DFT results

Compound & Space group & Case & Method & Remark & Surface energy [J/m2] \\
\hline
KVCl6 & F-43m & (110) surface, 13.6 Å film & DFT (LDA) & doubtful: it includes the strain energy of another functional's geometry & 0.10 \\
Sc4PdZnGa2 intermetallic & R-3m & (11-20) face, 11.7 Å film & DFT (LDA) & doubtful: it includes the strain energy of another functional's geometry & 1.61 \\